DFT (PBE) gives the (010) facet of HfPtSi (Pnma) (slab thickness = 7.7 Å) (remark: doubtful: it includes the strain energy of another functional's geometry) a surface formation energy of 2.31 J/m².

DFT (PBE) predicts that the (100) surface of Sr2CuO3 (Immm) (3.6 Å film) has a mean nearest-neighbor separation of 2.083 angstrom, a separation of the film's two opposite outermost atomic planes of 2.407 angstrom and a minimum atomic pair distance r_min of 1.933 angstrom.